We ran PBEsol ΔSCF on r2SCAN+rVV10 geometries on a surface Zn atom (bonded to 3 O and 2 F; 1.4 Å below the adsorbate-free surface's top heavy atom) beside intact adsorbed aniline on fluorinated wurtzite ZnO(10-10), with 11.9 F per nm² (coverage 0.75 per nm²) (remark: its lab check passed, but had no case like this; the surface is metastable, as it has a lower form; its calibration, in a metal, may not carry over; a bond of the surface opens) and found that its Zn 2p3/2 binding energy (referenced to the vacuum level of the adsorbate-free surface, calibrated to one measured line) is 1027.80 eV.